Computed values

methylated amorphous SiO2 with 2.8 × 10¹⁴ Si-CH3/cm² and 1.4 × 10¹⁴ OH/cm² (SiOCH model), reaction [C2H3O2]* + Ru(chd)(CO)3 → [C2H3O2]Ru(chd)(CO)2* + CO (Ru(chd)(CO)3 = tricarbonyl(1,3-cyclohexadiene)ruthenium) at a full inhibitor layer of acetic acid (bound by AcOH + OH* → C2H3O2* + H2O; 0.7 per nm²), 1.45 nm² cell | ωB97M-V//r2SCAN+rVV10 (remark: not checked against measurements; an unconfirmed saddle; one patch of a glass that a learned potential made; the slab may have a lower form) | transition-state energy relative to the separated reactants 1.14 eV | barrier height measured from the adsorbed state 1.77 eV